We ran ωB97M(2)//PBE0-D3(BJ) on the gas-phase reaction Hf(MeCp)2Me(OMe) + NH3 → Hf(MeCp)2Me(NH2) + MeOH (remark: not checked against measurements) and found that its reaction enthalpy change, ΔH$_{rxn}$ (298 K) is 61.9 kJ mol⁻¹.